Calculated properties

When Co$_3$Cu$_2$Ni$_3$ (P4mm, tetragonal) is calculated with PBEsol, the volumetric mass density is 9.377 g/cc, the average distance from each atom to its closest neighbor is 2.448 angstrom, the length of lattice vector a is 3.495 angstrom, the unit-cell edge length c is 6.956 angstrom and the mean Cu-site bond distance (CN = 12) is 2.468 angstrom.
We ran PBE on In4PAsSb2 (Pm) and found that its volumetric mass density is 5.245 g/cc, its average distance from each atom to its closest neighbor is 2.681 angstrom, its length of lattice vector a is 6.327 angstrom, its unit cell dimension b is 4.489 angstrom, its unit-cell edge length c is 9.014 angstrom and its β (conventional cell) is 90.03 deg.
We ran PBEsol on Ba3Sc2O5F2 (I4/mmm) and found that its volumetric mass density is 5.474 g/cc, its average distance from each atom to its closest neighbor is 2.278 angstrom, its length of lattice vector a is 4.133 angstrom, its unit-cell edge length c is 22.02 angstrom and its mean Sc-site bond distance (CN = 5) is 2.062 angstrom.
We ran LDA on ordered Mg$_{0.25}$Cd$_{0.5}$Hg$_{0.25}$Te (Pm, monoclinic) and found that its electron effective mass m* is 0.05 m_0.